First-principles data

Cu3Mg2O5 (Imm2, orthorhombic) by MACE-MPA-0 (machine-learned potential) → cell volume per atom 10.8 A^3/atom
KLaO2 (R-3m, rhombohedral), under biaxial strain of +3.6% in the (10-10) plane, other dimensions fixed by HSE06@PBE → theoretical band gap E_g 5.26 eV
hexagonal Co2Ge by WC+SOC → DOS within ~0.2 eV of E_F 1.038 states/eV per atom
AsGaInP (P3m1, trigonal), (0001)-plane biaxial strain: -1.2% by GGA-PBEsol → total energy per atom referenced to zero strain 3.128 meV/atom, average in-plane stress (σ_xx + σ_yy)/2 (tensile > 0) -1.718 GPa
ordered Sn0.75Ge0.25O2 (C2/m, monoclinic), uniaxial [010] strain of -2.4%, laterally clamped by GGA-PBEsol → average distance from each atom to its closest neighbor 1.950 Å, shortest Sn–neighbor distance in the first coordination shell 2.008 Å, maximum distance from Sn to its first-shell neighbors 2.071 Å
CNi4Y (P6/mmm, hexagonal) by GGA-PBE → maximum site-projected spin moment 0.000 μ_B
Mo4S3Se3Te2 (Pm), -3% biaxial strain in the (001) plane by PBE+D3(BJ) → a 5.498 Å, length of lattice vector b 3.184 Å, lattice parameter c 12.94 Å, mass per unit volume 7.130 g/cc, average distance from each atom to its closest neighbor 2.468 Å, shortest Te–neighbor distance in the first coordination shell 2.693 Å
B3GaP4 (Cm, monoclinic) by GGA-PBEsol → enthalpy of formation -0.26 eV atom⁻¹